Calculations on La2ScAlO6 (space group #123) with DFT (PBE) (remark: doubtful: it includes the strain energy of another functional's geometry) yield a formation enthalpy of -3.25 eV per atom.
With r2SCAN meta-GGA, we obtain for LaZn3Si2 (space group #191) (initial symmetry P63/m) a formation enthalpy of -0.17 eV per atom.
When CuS (P63/mmc) is measured, the formation enthalpy is -53.1 kJ/mol (298 K). Calculations on hexagonal cupric sulfide with rev-vdW-DF2 yield a formation enthalpy of -0.30 eV per atom.
Calculations on Ba3Y2S6 (space group #139) with DFT (PBE) yield a formation enthalpy of -2.12 eV per atom.
Calculations on a 2D sheet of SnPt2S6 with DFT-LDA (remark: doubtful: it includes the strain energy of another functional's geometry) yield a formation enthalpy of -0.49 eV per atom.
Calculations on InYSc2N4 (space group #25) with PET-OMAD-S (machine-learned potential) yield a formation enthalpy of -1.37 eV per atom.
With rVV10, we obtain for Pb3Si4C3Ge4 (space group #160) a formation enthalpy of 0.49 eV per atom.
Calculations on BaRuBi2 (space group I4/mmm) with SevenNet-l3i5 (machine-learned potential) yield a formation enthalpy of -0.35 eV per atom.
Calculations on RuCo2PdSi8 (space group #10) with DFT (PBEsol) yield a formation enthalpy of -0.45 eV per atom.
Calculations on ThPt2Ge2 (space group #129) with SevenNet-0 (machine-learned potential) yield a formation enthalpy of -0.94 eV per atom.
Calculations on In4PSb3 (space group Pmm2) with r2SCAN meta-GGA yield a formation enthalpy of -0.25 eV per atom.
With PET-OMat-S (machine-learned potential), we obtain for Hf2TiCN2 (space group #44) a formation enthalpy of -1.54 eV per atom.
Calculations on CaCu2Ge2 (space group #139) with WC yield a formation enthalpy of -0.42 eV per atom.
Calculations on AlNO4 (space group P3221) with DFT (PBE) (remark: doubtful: it includes the strain energy of another functional's geometry) yield a formation enthalpy of -0.92 eV per atom.
Calculations on TiW2MoSi8 (space group #65) with DFT (PBE) (remark: doubtful: it includes the strain energy of another functional's geometry) yield a formation enthalpy of -0.40 eV per atom.
With rev-vdW-DF2, we obtain for SnSSe (space group #156) (P3m1-type order, 40% pairs of dissimilar atoms) a formation enthalpy of -0.41 eV per atom.
With DFT (PBE), we obtain for PrNiIn3Sn (space group #63) a formation enthalpy of -0.37 eV per atom.
When GaN (P63mc) is measured, the formation enthalpy is -37.7 kcal/mol (standard heat of formation extracted from N2 equilibrium pressure curve, equilibrium N2 pressure). With DFT-LDA, we obtain for rock-salt gallium mononitride a formation enthalpy of -0.36 eV per atom.
Calculations on CdSnO3 (space group R32) with SevenNet-l3i5 (machine-learned potential) yield a formation enthalpy of -1.39 eV per atom.
Measurements on TiH2 (I4/mmm) find a formation enthalpy of -144.3 kJ/mol (298.15 K). Calculations on ε-TiH2 (space group I4/mmm) with DFT (PBE) yield a formation enthalpy of -0.49 eV per atom.
With SevenNet-l3i5 (machine-learned potential), we obtain for CoCu5Sn6 (space group R-3) a formation enthalpy of -0.03 eV per atom.
Calculations on AuInNI (space group #160) with DFT-LDA yield a formation enthalpy of 0.22 eV per atom.
With r2SCAN meta-GGA, we obtain for GaAlO3 (space group R3m) (remark: doubtful: it includes the strain energy of another functional's geometry) a formation enthalpy of -2.64 eV per atom.
Calculations on PbSiSe3 (space group R3m) with TPSS (remark: doubtful: it includes the strain energy of another functional's geometry) yield a formation enthalpy of -0.27 eV per atom.
With r2SCAN meta-GGA, we obtain for SnSO5 (space group Pnma) a formation enthalpy of -1.40 eV per atom.
With DFT (PBE), we obtain for Ni9Pt2Pd (space group #123) a formation enthalpy of -0.04 eV per atom.
With DFT (PBE), we obtain for NaNi3B (space group #191) a formation enthalpy of -0.03 eV per atom.
With DFT (PBE), we obtain for ScNbVMo (space group #6) a formation enthalpy of 0.15 eV per atom.
With DFT-LDA, we obtain for CrNbN2 (space group #123) (spin-polarized, FM) a formation enthalpy of -1.04 eV per atom.
With DFT (PBE), we obtain for NbCu (space group #166) a formation enthalpy of 0.24 eV per atom.
With DFT (PBE), we obtain for Rb2NaFeSi2 (space group #72) a formation enthalpy of 0.10 eV per atom.
Calculations on Rb4HfSe4 (space group #215) with optB88-vdW (remark: doubtful: it includes the strain energy of another functional's geometry) yield a formation enthalpy of -1.31 eV per atom.